| Crystal | Case | Functional | Remark | Carbon 1s core-electron binding energy shift (ΔCEBE) from C bonded to 2 H, N and C in gaseous tetrakis(ethylmethylamino)hafnium [eV] |
|---|---|---|---|---|
| amorphous HfO2 with 6.7 OH per nm² | C atom (in C6H17HfN2O; bonded to 2 H, N and C; 1.1 Å below the adsorbate-free surface's top heavy atom) of the adsorbed product of the step O-Hf(NEtMe)3* + H2O → O-Hf(NEtMe)2(OH)* + HNEtMe (earlier: Hf(NEtMe)4 binds at O-H and loses NEtMe as HNEtMe), coverage 0.84 per nm² | PBEsol ΔSCF on r²SCAN+rVV10 geometries | not checked against measurements; one small patch, and a learned potential made the glass; the product may have lower forms | -1.25 |